single Mo atom adsorbed on a pseudomorphic Co bilayer on Cu(111)
functional: r2SCAN+rVV10
remark: not checked against measurements; the added element's arrangement is assumed
minimum activation energy for surface diffusion by hopping: 0.259 eV